indium gallium zinc oxide (ZnInGaO4) in #160, substitutional titanium on the zinc site (Ti_{Zn}), ordered host, 1×10²⁰ defects per cm³ in charge state +2, excluding free-carrier scattering; HSE06 (partly with r2SCAN force constants) + T-matrix and Boltzmann transport (remark: the same calculation in r2SCAN missed its lab check on dopants that give free carriers; the defect's scattering is probably a little low; the real, disordered material conducts heat much less well); average rate of phonon scattering by defects at 0.5 THz from bond-stiffness changes alone 0.021 ns⁻¹; average rate of phonon scattering by defects at 1 THz from bond-stiffness changes alone 0.35 ns⁻¹; average rate of phonon scattering by defects at 1.5 THz from bond-stiffness changes alone 2.3 ns⁻¹; average rate of phonon scattering by defects at 2 THz from bond-stiffness changes alone 18 ns⁻¹; average rate of phonon scattering by defects at 3 THz from bond-stiffness changes alone 57 ns⁻¹; average rate of phonon scattering by defects at 4 THz from bond-stiffness changes alone 47 ns⁻¹
gaseous Sc(iPr)3; PBE0-D3(BJ); coordination bond length Sc-C, central atom to ligand 2.183 Å; partial charge on the central Sc from IAO population analysis 1.26 e; atoms-in-molecules (AIM) charge of the central Sc atom 1.81 e
In-Ga-Zn oxide (amorphous, 3:1:1 metal atomic ratio), In atom (bonded to 5 O; 3.46 Å from the defect) at an O vacancy (charge +2; the missing O was bonded to 2 In and 1 Zn; nearest metals In at 2.6 Å, In at 2.6 Å, Zn at 2.9 Å, Ga at 3.1 Å and In at 3.5 Å); HSE06 on r2SCAN geometries (remark: such values missed their lab check, which had only other elements; a learned potential made the glass; includes a lasting rearrangement of the glass); C_Q(¹¹⁵In) 224 MHz
scission of SiF2I* into SiFI* and F* on the (011) face of IrSi terminated by Si (axes b < a < c); RPBE//rev-vdW-DF2; activation energy from the adsorbed reactant 0.51 eV